Simulation summary

TaEu2LaO6 (space group C2/m, #12) | r²SCAN | conduction-band density-of-states effective mass: 0.47 mₑ | N_C (300 K): 8.1e+18 cm⁻³ | energy distance to the next-lowest conduction band with the same spin orientation: 0.41 eV | opposite-spin CB edge relative to the overall CB minimum: 0.24 eV | hole DOS mass m_dh: 29 mₑ | 300 K effective density of valence-band states N_V: 3.9e+21 cm⁻³
Ca2VWO6 (space group P21/c) | r2SCAN+U | magnitude of the V spin magnetic moment with spin-orbit coupling: 1.98 Bohr magnetons
NiLa4Se3 (space group P2/c, #13) | HSE | calculated bandgap: 0.00 eV
Mn2Ba2O5 (space group Pbam, #55) | r2SCAN+U | magnitude of the Mn quadrupole coupling constant: 11.0 MHz | max. NQR freq. (Mn): 3.15 MHz
PdCu2GeSe4 (space group I-42m, #121) | r²SCAN | mean Cu Bader volume: 14.8 Å³ | mean Pd Bader volume: 21.6 Å³ | mean Ge Bader volume: 16.6 Å³ | mean Se Bader volume: 26.5 Å³
Cu3SnP4O16 (space group Pm, #6) | r²SCAN | mean Cu Bader volume: 10.2 Å³ | mean Sn Bader volume: 10.3 Å³ | mean P Bader volume: 2.8 Å³ | mean O Bader volume: 15.1 Å³
InZrHf2 (space group P4/mmm, #123) | r²SCAN | electron occupation of the 5p subshell per indium atom: 2.5 | centroid of the occupied In 5p PDOS (E_F = 0): -2.61 eV
WP4 (space group C2/c, #15) | r²SCAN | calculated bandgap: 0.00 eV
ZnCo5Hf2B2 (space group P4/mbm, #127) | r²SCAN | V/N: 11.3 Å³/atom
Cs2LiMnC6N6 (space group Fm-3m, #225) | r²SCAN | formation enthalpy: -0.21 eV/atom
TiLaSb3 (space group Pbcm, #57) | r2SCAN+rVV10 | V/N: 26.6 Å³/atom
Mn2Zn3O7 (space group Cmc21, #36) | r2SCAN+U | Curie point: 55 K | magnetic transition temperature (MFA): 68 K | Curie-Weiss temperature θ_CW: 68 K | magnon band width: 20 meV | spin-wave exchange stiffness D: 47 meV Å² | exchange stiffness constant A_ex: 0.99 pJ/m